Compound & Symmetry & Case & Theory & Remark & Result & measured \\
\hline
MgMnPt4Au2N2 & I4/mmm, no. 139 & using the MgMnNi4Au2N2 cell parameters & r²SCAN & - & lowest zone-centre optic mode frequency (negative when imaginary) -68.32 cm^-1 & - \\
CuCo & Amm2 & - & PBEsol & doubtful & average DOS within approximately ±0.2 eV of the Fermi level 0.963 states/eV per atom; maximum local spin moment 1.593 μB & - \\
W$_{5}$Mo$_{4}$ & P-3m1 & +1.5% [1-100]/[0001] shear strain & EAM (force field) & - & lowest zone-centre optic mode frequency (negative when imaginary) 114.1 cm^-1 & - \\
Cs$_{2}$GeP$_{2}$ & Ibam & -2.4% (100) biaxial strain & r²SCAN+SOC & - & atomic volume 33.7 A^3/atom & - \\
Ge3C & P3m1 & -0.8% biaxial strain in the (10-10) plane & LDA & - & average DOS within approximately ±0.2 eV of the Fermi level 0.205 states/eV per atom; Fermi-surface average of v$_{F}$ 4.557 10⁵ m/s; ΔE vs. the undeformed cell 1.387 meV atom⁻¹; average in-plane stress (σ$_{xx}$ + σ$_{yy}$)/2 (tensile > 0) -1.663 GPa & - \\
Ga$_{2}$La$_{3}$ & I4/mmm & +3% (001) biaxial strain & r²SCAN & doubtful & longest La bond length in the first coordination shell 3.974 Å & - \\
cubic RbBH$_{4}$ & F-43m & - & HSE06+BSE & - & ground-state direct-exciton binding energy 1.484 eV; spectral position of the lowest-energy bright exciton 6.088 eV; 589 nm refractive index with excitonic contributions included 1.666 & - \\
α-V$_{2}$O$_{5}$ & - & uniaxial strain ε = +3% along [010] & PBE0 & - & theoretical band gap E$_{g}$ 4.10 eV & unstrained V2O5 (Pmmn): band gap 2.2 eV (indirect) \\